Simulation summary

At the harmonic transition-state theory on optB88-vdW//rev-vdW-DF2 level, the reaction SiH2Cl* → SiHCl* + H* on Si-terminated hexagonal MoSi2(10-11) (remark: the same calculation in rev-vdW-DF2 missed its lab check on barriers; no saddle, as the path falls straight to the products) shows a log10 of the reverse reaction rate per site in s⁻¹ at unit coverages and 300 °C of 7.3.
According to harmonic transition-state theory on r2SCAN+rVV10//rev-vdW-DF2, the reaction SiH2I2* → SiH2I* + I* on Mo(321) (remark: the same calculation in rev-vdW-DF2 missed its lab check on barriers; it probably has a faster way to split; no saddle, as the path falls straight to the products; a reactant or product has no intact minimum; further bonds break past the saddle) has a log10 of the reverse reaction rate per site in s⁻¹ at unit coverages and 300 °C of 12.9.